Crystal & Symmetry & Case & Functional & Remark & Result \\
\hline
amorphous SiO$_2$ slab carrying 4.1 F atoms per nm² of surface & - & etch step (*O)2SiF2 + HF(g) → (*O)SiF3 + *OH (HF breaking the Si-O back bond), Si site with initial bond lengths Si-F 1.56, 1.58 Å and Si-O 1.60, 1.61 Å, breaking the 1.61 Å bond, 1.45 nm² cell & r²SCAN+rVV10 & one patch of a glass that a learned potential made; one site of one small amorphous model; the surface is metastable, as it has a lower form; charges from the smooth valence density & Bader effective charge of the reacting O atom at the reaction's saddle point -1.56 e; Bader effective charge of the reacting Si atom at the reaction's saddle point 3.28 e; Bader effective charge of the reacting F atom at the reaction's saddle point -0.79 e; Bader effective charge of the reacting H atom at the reaction's saddle point 0.70 e \\
copper dialuminide & I4/mcm & (211) slab, outer planes as cut: Al/Al/Al/Cu at depths of 0.0/0.1/0.4/0.7 Å, axes: 6.0 × 6.0 × 4.9 Å & rev-vdW-DF2 & not checked against measurements & work function 4.4 eV \\
gas-phase ion-pair formation e⁻ + SiCpMe → SiCp⁺ + CH3⁻ + e⁻ & - & - & r²SCAN-D4//ωB97X-D3(BJ) & not checked against measurements & thermochemical threshold at 0 K 7.92 eV \\
gaseous Hf(SH)2 & - & name: bis(sulfanyl)hafnium & ωB97M-V without VV10//ωB97X-D3(BJ) & - & permanent dipole moment 1.46 D \\
low-density amorphous InGaZnO$_4$ (5.24 g/cm³) & - & In atom (bonded to 5 O; 3.25 Å from the defect) at an O vacancy holding two H (charge 0; as two H on metals; the missing O was bonded to 2 Ga and 2 Zn; nearest metals Ga at 1.8 Å, Zn at 2.1 Å, Ga at 2.7 Å, Zn at 2.7 Å and Zn at 3.6 Å) & LAK on r²SCAN geometries & such values missed their lab check, which had only other elements; a learned potential made the glass; includes a lasting rearrangement of the glass & quadrupole coupling constant C_Q of ¹¹⁵In -226 MHz \\
delta-Ga & R-3m & r2SCAN structure & r²SCAN+SOC & - & product of bulk resistivity and electron mean free path for current along a, with constant mean free path 11.5 ×10⁻¹⁶ Ω m²; resistivity–mean free path product for transport along c, constant-λ approximation 10.3 ×10⁻¹⁶ Ω m²; ρλ product (constant mean free path, from the direction-averaged conductivity) 11.1 ×10⁻¹⁶ Ω m² \\
beta-carborundum & - & substitutional boron impurity at the silicon site complexed with a missing carbon atom, ground-state configuration in each charge state & HSE06 & not checked against measurements & lowest principal elastic dipole moment at charge +1 and E$_F$ = E$_v$ (positive sign: defect expands the lattice) -15.8 eV; intermediate principal double-force moment of the defect (elastic dipole, positive = expansive), charge +1, Fermi level at the top of the valence band -15.8 eV; most positive principal value of the elastic dipole tensor for charge state +1, Fermi level pinned at the VBM (positive for an expansive defect) 1.6 eV \\
the gas-phase protolysis NbBr5 + HCOOH → Nb(HCOO)Br4 + HBr & - & - & transition-state theory with Eckart tunneling on PW6B95-D3(BJ)//ωB97X-D3(BJ) & the same calculation in ωB97M-V missed its lab check on rates & log10(k$_∞$/cm³ molecule⁻¹ s⁻¹) at 100 °C -15.4; log10(k$_∞$/cm³ molecule⁻¹ s⁻¹) at 200 °C -15.1; log10(k$_∞$/cm³ molecule⁻¹ s⁻¹) at 300 °C -14.9; log10(k$_∞$/cm³ molecule⁻¹ s⁻¹) at 400 °C -14.7 \\
pyrite-type osmium(IV) oxide & - & crystal structure from r2SCAN & PBEsol + Boltzmann transport with a constant mean free path & not checked against measurements & transverse Lorentz-force magnetoresistance Δρ/ρ (mean over three axes, B × MFP = 100 T nm) 1.5 %; transverse Lorentz-force magnetoresistance Δρ/ρ (mean over three axes, B × MFP = 1000 T nm) 50 %; relative resistivity change from orbital motion in a longitudinal magnetic field, averaged over three axes at Bℓ = 100 T nm 1.2 %; relative resistivity change from orbital motion in a longitudinal magnetic field, averaged over three axes at Bℓ = 1000 T nm 34 % \\
adlayer of TaCp on Si-terminated TaSi2(10-12) & - & surface cell area 2.04 nm² & r²SCAN+rVV10//rev-vdW-DF2 & not checked against measurements & E$_f$ per adsorbate at 0.5 nm⁻² (average, referenced to Ta(s), CH$_4$(g) and H$_2$(g)) 4.02 eV; E$_f$ per adsorbate at 1.0 nm⁻² (average, referenced to Ta(s), CH$_4$(g) and H$_2$(g)) 4.03 eV; E$_f$ per adsorbate at 1.5 nm⁻² (average, referenced to Ta(s), CH$_4$(g) and H$_2$(g)) 4.21 eV \\
amorphous In-Ga-Zn oxide (In:Ga:Zn = 1:1:2) & - & O atom (bonded to 1 In, 1 Ga and 1 Zn at 1.83 to 2.11 Å), defect-free, quenched sample 2 & LAK on r²SCAN geometries & such values missed their lab check; a learned potential made the glass & ¹⁷O NMR quadrupolar coupling parameter C_Q 5.54 MHz \\
Co_5 cluster adsorbed on Rh(111) & - & putative global minimum, unreacted with the surface & RPBE & the same calculation in r2SCAN+rVV10 missed its lab check & island binding energy per atom with respect to well-separated adatoms (> 0 if bound) 0.52 eV; per-atom energy with the bulk metal as zero 0.64 eV; energy released per atom on forming the adsorbed cluster from free gas-phase atoms (positive if exothermic) 3.71 eV; dissociation energy into adsorbed 3-atom and 2-atom clusters 1.03 eV \\
clean W(110) surface & - & Mo atom (in Cl3MoO; bonded to O and 3 Cl, and to 2 W of the surface) of the adsorbed product of the step MoOCl4 → MoOCl3* + Cl*, adsorbed at a surface density of 0.88 × 10¹⁴ per cm² & PBEsol ΔSCF on r²SCAN+rVV10 geometries & not checked against measurements; not fully relaxed in its magnetic state; the product may have lower forms; less sure for a transition metal in a compound & vacuum-referenced Mo 3d5/2 BE shift (WF of the adsorbate-free surface added) from Mo coordinated to O and 4 Cl in MoOCl$_4$ vapor -6.69 eV \\
the reaction Ir(CH2CHCHCH2)* + O* → Ir* + CH2CHCH(CH2)O* on Ir(111) & - & - & optB88-vdW//rev-vdW-DF2 & this method puts whole depositions too far uphill & reaction energy relative to isolated adsorbed species, without coadsorbate interactions 0.85 eV \\
amorphous InGaO_x (In/Ga = 1/1) & - & H atom (neighbours In at 1.71 Å (which has 3 O), In at 1.98 Å (5 O); nearest O at 2.24 and 2.87 Å) at interstitial H (charge -1; as H on metal; nearest metals In at 1.7 Å, In at 2.0 Å, Ga at 3.2 Å, Ga at 3.5 Å and In at 3.5 Å) & HSE06 on r²SCAN geometries & such values missed their lab check, which had only other elements; a learned potential made the glass; usually not the lowest form at this charge; includes a lasting rearrangement of the glass & quadrupolar coupling C_Q(²H) 0.072 MHz; η$_Q$ 0.30 \\
clean GaN(11-20) & - & reaction GaCl3(g) → GaCl2* + Cl* (dissociative adsorption; GaCl2 goes to the Ga atom and Cl to the N atom) at two bonded surface atoms (bare Ga and bare N), 1.14 nm² cell & rev-vdW-DF2//r²SCAN+rVV10 & not checked against measurements & precursor-state adsorption energy before reaction (negative = bound) -2.76 eV; reaction energy at the most stable site found, from separated reactants to product -1.18 eV \\
I1 stacking fault on (0 0 0 1) with displacement vector 1/6[2 0 -2 3] in hcp Ru & - & - & RPBE & not checked against measurements & stacking fault energy 0.319 J/m² \\
tetragonal lanthanum carbide & - & crystal structure from r2SCAN & LAK + Boltzmann transport with a constant mean free path & not checked against measurements & transverse Lorentz-force magnetoresistance Δρ/ρ (mean over three axes, B × MFP = 100 T nm) 0.88 %; transverse Lorentz-force magnetoresistance Δρ/ρ (mean over three axes, B × MFP = 1000 T nm) 15 %; relative resistivity change from orbital motion in a longitudinal magnetic field, averaged over three axes at Bℓ = 100 T nm 0.15 %; relative resistivity change from orbital motion in a longitudinal magnetic field, averaged over three axes at Bℓ = 1000 T nm 3.3 % \\
cubic boron monoarsenide & - & substitutional selenium impurity at the arsenic site, q = +1, defect density 1×10²⁰ cm⁻³, RTA at 300 K, without phonon-carrier scattering & PBEsol (partly with r²SCAN force constants) + T-matrix and Boltzmann transport & the same calculation in r2SCAN missed its lab check on dopants that give free carriers & 50% accumulation frequency of the lattice thermal conductivity 5.1 THz; phonon mean free path at 50% cumulative thermal conductivity 570 nm \\
the gas-phase dissociative ionization e⁻ + Si(NH2) → Si + NH2⁺ + 2 e⁻ & - & - & CCSD(T)//ωB97X-D3(BJ) & not checked against measurements & thermochemical threshold at 0 K 15.47 eV \\
otherwise H-terminated Si(001)-(2×1) & - & reaction GeH4(g) → GeH3* + H* (dissociative adsorption) at the two atoms of one dimer (bare Si and bare Si), 2.36 nm² surface cell & RPBE//r²SCAN+rVV10 & r2SCAN+rVV10 missed its lab check on barriers & ΔE‡ (from the adsorbed state) 0.35 eV; TS energy vs. separated reactants 0.38 eV; reverse barrier height E$_b$,rev 2.30 eV; effective energy barrier (largest climb from any state to any later state on the path) 0.38 eV \\
free-standing (010) slab of polar orthorhombic (Pca21) HfO$_2$ with 6 cation layers & - & polar c direction, ε$_∥$ = +1.5% (biaxial), both faces bare & one-shot HSE06 on r²SCAN+rVV10 orbitals and geometries & not checked against measurements; it may have no barrier to the lower form; only metastable; the k-mesh can miss a band edge & ionisation potential averaged over the two faces 8.18 eV; mean electron affinity of the two faces 2.77 eV; computed band gap (counting any surface states) 5.4 eV \\
gaseous Co(SiH3)⁻ & - & quartet, anion of: (silyl)cobalt & ωB97X-D3(BJ) & a ground state's spin is unsure & Co–Si distance 2.496 Å \\
HfO2/SiO2 on Si(110) & - & O atom (bonded to 1 Si at 1.61 Å and 1 Hf at 1.96 Å with an angle of 133°; 0.8 Å into the amorphous SiO2 from the SiO2/HfO2 interface nearest the channel's lower face) in a stack & r²SCAN ΔSCF on HSE06 geometries & atoms' shifts narrowly missed their lab check; one small model of the interface & O 1s core-level shift relative to the mean binding energy inside the amorphous SiO$_2$ on the channel's top face -1.27 eV \\